Calculated properties

With HSEsol, we obtain for CoBiTe in Pmn21 an electronic DOS in a window of about ±0.2 eV centered on the Fermi energy of 0.234 states/eV per atom.